Simulation summary

TaTiCo6 (Cmmm) / PET-OMat-S (machine-learned potential) / cell volume per atom 11.9 Å³/atom
Cd2STe (Pmc21) / r2SCAN / cell volume per atom 30.0 Å³/atom
NiZrGe (Pnma, no. 62) / r2SCAN / cell volume per atom 15.5 Å³/atom
CoBa2B2O6 (C2/m, no. 12) / HSE06 (remark: not the ground state) / cell volume per atom 12.7 Å³/atom
BiCaKI6 (P312, no. 149) / r2SCAN / cell volume per atom 46.9 Å³/atom
BiSn2AuNi3 (P1, no. 1) / r2SCAN / cell volume per atom 18.0 Å³/atom
BiLaO2Se (P2_1/m, no. 11) / r2SCAN / cell volume per atom 21.2 Å³/atom
PtPS (P2_13, no. 198) / r2SCAN / cell volume per atom 16.6 Å³/atom